Calculated properties

Calculations on the reaction Si2Cl6(g) → Si2Cl5* + Cl* (dissociative adsorption) at the two atoms of one dimer (bare Si and bare Si) on otherwise Cl-terminated Si(001)-(2×1) (2.36 nm² surface cell) with r2SCAN+rVV10 yield a length of the new Si-Si bond in the product of 2.35 Å and a length of the new Cl-Si bond in the product of 2.06 Å.